First-principles data

We ran rev-vdW-DF2 on MoSeTe (P-3m1) (+1.5% biaxial strain in the (0001) plane) and found that its strain perpendicular to the (0001) plane is -0.726 %.
When Mo<sub>4</sub>Se<sub>5</sub>Te<sub>3</sub> (#156) (+3.6% equibiaxial strain in (0001)) is calculated with PBE+D3(BJ), the strain perpendicular to the (0001) plane is -1.535 %.
When TiSn<sub>2</sub>S<sub>4</sub>Se<sub>2</sub> (#164) (+1.6% equibiaxial strain in (0001)) is calculated with PBE+D3(BJ), the strain perpendicular to the (0001) plane is -1.220 %.
When Ga4SeS3 (P3m1) (+0.8% biaxial strain in the (0001) plane) is calculated with PBE+D3(BJ), the strain perpendicular to the (0001) plane is -0.446 %.
We ran DFT-PBEsol on WTi<sub>3</sub>C<sub>4</sub> (#166) (+2% equibiaxial strain in (0001)) and found that its strain perpendicular to the (0001) plane is -1.260 %.
We ran PBE+D3(BJ) on ZrSnTe<sub>4</sub> (#156) (+1.6% equibiaxial strain in (0001)) and found that its strain perpendicular to the (0001) plane is -1.271 %.
When PbSi<sub>5</sub>C<sub>5</sub>Sn (#156) (-0.8% equibiaxial strain in (0001)) is calculated with rev-vdW-DF2, the strain perpendicular to the (0001) plane is 0.111 %.
We ran DFT-PBEsol on TlBiSe<sub>2</sub> (thallium bismuth diselenide) (#166) (+1.2% equibiaxial strain in (0001)) and found that its strain perpendicular to the (0001) plane is -1.412 %.
We ran DFT-PBEsol on GeSi<sub>7</sub> (#146) (+2.4% equibiaxial strain in (0001)) and found that its strain perpendicular to the (0001) plane is -1.393 %.
When HfMoN<sub>2</sub> (#156) (-2.4% equibiaxial strain in (0001)) is calculated with DFT-PBEsol, the strain perpendicular to the (0001) plane is 1.286 %.
When Zr<sub>4</sub>HfO<sub>10</sub> (#166) (-1% equibiaxial strain in (0001)) is calculated with DFT-PBEsol, the strain perpendicular to the (0001) plane is 1.244 %.
We ran PBE+D3(BJ) on Sb2Te3 (R-3m) (-1.5% biaxial strain in the (0001) plane) and found that its strain perpendicular to the (0001) plane is 1.653 %.
When GeSi<sub>3</sub> (#160) (-1.5% equibiaxial strain in (0001)) is calculated with DFT-PBEsol, the strain perpendicular to the (0001) plane is 0.667 %.
When LiNa<sub>2</sub>CuSe<sub>2</sub> (#187) (+0.5% equibiaxial strain in (0001)) is calculated with DFT-PBEsol, the strain perpendicular to the (0001) plane is -0.538 %.
When Ga2AlN2P (P3m1) (+1.5% biaxial strain in the (0001) plane) is calculated with DFT-PBE, the strain perpendicular to the (0001) plane is -0.815 %.
When Ti<sub>2</sub>Nb<sub>2</sub>VN<sub>5</sub> (#160) (+0.5% equibiaxial strain in (0001)) is calculated with DFT (LDA), the strain perpendicular to the (0001) plane is -0.458 %.
When NbMo2ReS8 (P-6m2) (-0.8% biaxial strain in the (0001) plane) is calculated with PBE+D3(BJ), the strain perpendicular to the (0001) plane is 0.254 %.
When 2H-molybdenum(IV) telluride (#194) (-1.5% equibiaxial strain in (0001)) is calculated with rev-vdW-DF2, the strain perpendicular to the (0001) plane is 0.788 %.
We ran DFT-PBE on Ge<sub>3</sub>Si (#156) (-1.5% equibiaxial strain in (0001)) and found that its strain perpendicular to the (0001) plane is 0.456 %.
When SnGeO4 (P-3m1) (-1% biaxial strain in the (0001) plane) is calculated with rVV10, the strain perpendicular to the (0001) plane is 0.816 %.
When 15R-carborundum (+1.2% equibiaxial strain in (0001)) is calculated with DFT-PBEsol, the strain perpendicular to the (0001) plane is -0.246 %.
We ran DFT-PBE on Ti5Sn3 (P63/mcm) (+1.2% biaxial strain in the (0001) plane) and found that its strain perpendicular to the (0001) plane is -0.511 %.
When CdSiN<sub>2</sub> (#160) (-0.5% equibiaxial strain in (0001)) is calculated with DFT-PBEsol, the strain perpendicular to the (0001) plane is 0.263 %.
When Mo<sub>3</sub>VS<sub>8</sub> (#187) (-4.5% equibiaxial strain in (0001)) is calculated with PBE+D3(BJ), the strain perpendicular to the (0001) plane is 1.745 %.